Computed values

Formula	Case	expt.	Theory	Calculated minimum vertical band gap [eV]
CuPt-ordered GaP0.5As0.5	+1.5% biaxial strain in the (11-20) plane, other dimensions held	GaP0.5As0.5 (alloy, F-43m): smallest direct gap = 2.04 eV (polycrystal, 1e+17 carriers per cm³, 300 K, electroreflectance)	r²SCAN+D3(BJ)	1.260